Crystal & Space group & Method & Result \\
\hline
Ir3Rh2Fe3 & Pmmm, No. 47 & r2SCAN & magnetization 0.35 T; spin polarization ratio at the Fermi level -10 % \\
Ga4Rh3Fe & P4/mmm, No. 123 & r2SCAN & bulk modulus 177 GPa \\
Zr6CrI12 & R-3, No. 148 & r²SCAN+rVV10 shifted to the HSE06 gap & ordinary refractive index at 589 nm 3.12; index of refraction along c at a wavelength of 589 nm 3.05 \\
Li2PtS2 & Immm & r2SCAN & average Li Bader charge 0.90 e; average Pt Bader charge 0.03 e; average S Bader charge -0.91 e \\
Pt2Mg2Ge & C2/c, No. 15 & r2SCAN & number of 5d electrons per platinum atom in filled states 9.2; normalized first moment of the occupied Pt 5d projected density of states about EF -3.88 eV; number of 4s electrons per germanium atom in filled states 1.6; normalized first moment of the occupied Ge 4s projected density of states about EF -9.17 eV; number of 4p electrons per germanium atom in filled states 3.3; normalized first moment of the occupied Ge 4p projected density of states about EF -4.13 eV \\
Lu2Ti4O11 & C2/c & r2SCAN & number of 5d electrons per lutetium atom in filled states 1.1; lutetium 5d band centre (filled states only, valence band top at zero) -2.62 eV; number of 4f electrons per lutetium atom in filled states 14; lutetium 4f band centre (filled states only, valence band top at zero) -1.49 eV; number of 3d electrons per titanium atom in filled states 2.0; titanium 3d band centre (filled states only, valence band top at zero) -2.84 eV \\
NaGdMgWO6 & P21 & r2SCAN & bulk/shear modulus ratio 1.83; longitudinal elastic wave velocity (vl) 5.88 km s⁻¹; shear wave velocity 3.30 km s⁻¹; average speed of sound 3.67 km s⁻¹; θ_Debye 484 K; minimum lattice thermal conductivity κ_min 1.4 W/mK \\
RhMg4Sc5 & P4/mmm, No. 123 & r2SCAN & number of 3d electrons per scandium atom in filled states 2.0; normalized first moment of the occupied Sc 3d projected density of states about EF -1.20 eV; number of 4d electrons per rhodium atom in filled states 8.5; normalized first moment of the occupied Rh 4d projected density of states about EF -2.84 eV \\